Calculated properties

PBEsol run on Zr3Co2Ni2Sn3 (I-4m2) finished: density = 8.35 g/cm³, energy above competing phases = 41 meV/atom, states at Fermi level = 0.13 per eV per atom
r2SCAN+rVV10 run on RuPoBr6 (Cm), no spin finished: density = 5.24 g/cm³, cohesive energy = 2.64 eV/atom
r2SCAN run on orthorhombic CaVO3 (#62) finished: net magnetic moment = 0.20 μB/atom
r2SCAN run on Ti3CrC4 (#139) finished: density = 5.16 g/cm³, energy above competing phases = 58 meV/atom, cohesive energy = 6.68 eV/atom, states at Fermi level = 0.34 per eV per atom
r2SCAN+rVV10 run on RuSnSi2As5 (Pbca) finished: volume = 20.7 Å³/atom
r2SCAN run on MoPd5Te (P4/mmm) finished: largest atomic moment = 1.36 μB, magnetisation = 0.00 T, size of the spin polarisation at Fermi level = 0.00 %, lead of parallel spins over the best other order = -15 meV per magnetic atom
r2SCAN run on Fe6Be7 (R-3m) finished: shear modulus = 126 GPa, Young's modulus = 293 GPa
r2SCAN+rVV10 run on Ca2SnS4 (#82) finished: net magnetic moment = 0.00 μB/atom